Calculated properties

Ti4Co2Ga5 (P2/m, no. 10) was studied in DFT-r2SCAN, where its Ga 4p PDOS per atom integrated over occupied states equals 2.3 and its occupied Ga 4p band center relative to the Fermi level equals -3.32 eV.
Tl3PaU2Te6 (C2/m, no. 12) was studied in r²SCAN+rVV10, where its Tl 6s PDOS per atom integrated over occupied states equals 1.9, its occupied Tl 6s band center relative to the Fermi level equals -5.94 eV, its Tl 6p PDOS per atom integrated over occupied states equals 1.0, its Pa 6d PDOS per atom integrated over occupied states equals 2.5, its Pa 5f PDOS per atom integrated over occupied states equals 1.9 and its occupied Pa 5f band center relative to the Fermi level equals -0.83 eV.
Fe2MnSn (I4mm, no. 107) was studied in DFT-r2SCAN, where its Sn 5p PDOS per atom integrated over occupied states equals 3.4 and its occupied Sn 5p band center relative to the Fermi level equals -4.02 eV.
KAuZrS3 (P21/m) was studied in DFT-r2SCAN, where its K 3p PDOS per atom integrated over occupied states equals 6.0, its DOS-weighted average of E − E_VBM over occupied K 3p states equals -14.30 eV, its Au 5d PDOS per atom integrated over occupied states equals 9.5, its DOS-weighted average of E − E_VBM over occupied Au 5d states equals -4.52 eV, its Zr 4d PDOS per atom integrated over occupied states equals 2.6 and its S 3p PDOS per atom integrated over occupied states equals 4.8.
Within DFT-r2SCAN, HfTaB2 (Amm2) is found to have a Hf 5d PDOS per atom integrated over occupied states of 3.0, an occupied Hf 5d band center relative to the Fermi level of -2.66 eV, a Ta 5d PDOS per atom integrated over occupied states of 3.9, an occupied Ta 5d band center relative to the Fermi level of -2.58 eV, a B 2p PDOS per atom integrated over occupied states of 2.5 and an occupied B 2p band center relative to the Fermi level of -3.94 eV.
Within DFT-r2SCAN, LiInNb3Cl9 (P-1, no. 2) is found to have an In 5s PDOS per atom integrated over occupied states of 2.0, a DOS-weighted average of E − E_VBM over occupied In 5s states of -3.44 eV, an In 5p PDOS per atom integrated over occupied states of 0.6, a Nb 4d PDOS per atom integrated over occupied states of 3.8, a DOS-weighted average of E − E_VBM over occupied Nb 4d states of -3.21 eV and a Cl 3p PDOS per atom integrated over occupied states of 5.4.
Cu2AlF6 (Pnnm, no. 58) was studied in r²SCAN+U, where its Cu 3d PDOS per atom integrated over occupied states equals 9.5, its DOS-weighted average of E − E_VBM over occupied Cu 3d states equals -2.80 eV, its Al 3p PDOS per atom integrated over occupied states equals 0.5, its DOS-weighted average of E − E_VBM over occupied Al 3p states equals -7.29 eV, its F 2p PDOS per atom integrated over occupied states equals 5.7 and its DOS-weighted average of E − E_VBM over occupied F 2p states equals -6.05 eV.
Within DFT-r2SCAN, Ce4O4Se3 (Amm2, no. 38) is found to have a Ce 5d PDOS per atom integrated over occupied states of 1.3, an occupied Ce 5d band center relative to the Fermi level of -4.82 eV, a Ce 4f PDOS per atom integrated over occupied states of 1.2, an occupied Ce 4f band center relative to the Fermi level of -0.55 eV, an O 2p PDOS per atom integrated over occupied states of 4.7 and an occupied O 2p band center relative to the Fermi level of -4.75 eV.
La3CuGa10 (Pmmm, no. 47) was studied in DFT-r2SCAN, where its La 5d PDOS per atom integrated over occupied states equals 2.1, its occupied La 5d band center relative to the Fermi level equals -2.17 eV, its La 4f PDOS per atom integrated over occupied states equals 0.1, its occupied La 4f band center relative to the Fermi level equals -1.61 eV, its Cu 3d PDOS per atom integrated over occupied states equals 9.7 and its occupied Cu 3d band center relative to the Fermi level equals -3.87 eV.
Se2F (P1, no. 1) was studied in r²SCAN+rVV10, where its Se 4p PDOS per atom integrated over occupied states equals 3.5, its DOS-weighted average of E − E_VBM over occupied Se 4p states equals -3.38 eV, its F 2p PDOS per atom integrated over occupied states equals 5.5 and its DOS-weighted average of E − E_VBM over occupied F 2p states equals -4.02 eV.
Rb2CrCl2F4 (I4/mmm, no. 139) was studied in r²SCAN+U, where its F 2p PDOS per atom integrated over occupied states equals 5.6 and its DOS-weighted average of E − E_VBM over occupied F 2p states equals -3.24 eV.
CH5MnO4P (Pnma, no. 62) was studied in r²SCAN+rVV10, where its Mn 3d PDOS per atom integrated over occupied states equals 5.2, its DOS-weighted average of E − E_VBM over occupied Mn 3d states equals -1.61 eV, its H 1s PDOS per atom integrated over occupied states equals 0.5, its DOS-weighted average of E − E_VBM over occupied H 1s states equals -6.80 eV, its C 2p PDOS per atom integrated over occupied states equals 3.6 and its DOS-weighted average of E − E_VBM over occupied C 2p states equals -5.84 eV.